Within DFT-r2SCAN, triclinic Pt7Ni4Cr [P-1] is found to have a N_3d(E_F) of Cr in states/(eV·Cr atom) of 0.93, a N_3d(E_F) of Ni in states/(eV·Ni atom) of 1.21 and a N_5d(E_F) of Pt in states/(eV·Pt atom) of 0.66.

trigonal Bi2Au6Ca [P3m1] was studied in DFT-r2SCAN, where its DOS(E_F) (with SOC) equals 0.32 per eV per atom.

tetragonal InAu4PdSr [I-4m2] was studied in DFT-r2SCAN, where its CIE L* equals 81, its a* value equals 3, its b* value equals 2 and its C* equals 4.

rhombohedral titanic sulfate [R3] was studied in DFT-HSE06, where its calculated minimum vertical gap between the valence and conduction bands equals 3.98 eV and its calculated band-gap energy (incl. SOC) equals 3.93 eV.

Within DFT-HSE06, monoclinic Zr2Te3 [P21/m] is found to have a calculated energy band gap of 0.00 eV.

tetragonal ZnAu3Sr2Sb4 [P-4m2] was studied in r2SCAN+rVV10, where its modulus of the zinc nuclear quadrupole coupling e²Qq/h equals 7.57 MHz and its highest zero-field quadrupole resonance frequency of the Zn nuclei equals 2.27 MHz.

Within r2SCAN+rVV10, monoclinic PuCe2Na3Te6 [C2/m] is found to have a m_e* (5° from [101]) of 7.6 m_e, an electron m* (∥ b) of 18 m_e and a m_e* (6° from [10−1]) of 44 m_e.

monoclinic SnGaRu2La2 [Cm] was studied in DFT-r2SCAN, where its reflectivity at 450 nm equals 45 %, its reflectivity at 550 nm equals 52 %, its reflectivity at 633 nm equals 50 % and its reflectivity at 650 nm equals 49 %.

orthorhombic InZr2Y [Cmcm] was studied in DFT-r2SCAN, where its bulk modulus equals 70 GPa.

tetragonal AuBaSb [I41md] was studied in r2SCAN+rVV10, where its first-neighbor distance r(Au–Sb) equals 2.73 angstrom and its first-neighbor distance r(Ba–Au) equals 3.61 angstrom.

Within DFT-r2SCAN, orthorhombic Pd3Na2S4 [Fddd] is found to have an energy separation ΔE to the next valence band of 0.00 eV.

Within GW (G0W0 from HSE06), monoclinic SnAu3P7 [P21/m] is found to have a calculated minimum vertical gap between the valence and conduction bands of 0.75 eV, a quasiparticle renormalization factor Z at the VBM of 0.78, a quasiparticle weight at the conduction band minimum of 0.80, a calculated band-gap energy (incl. SOC) of 0.48 eV and a calculated spin-orbit-corrected direct band-gap energy of 0.77 eV.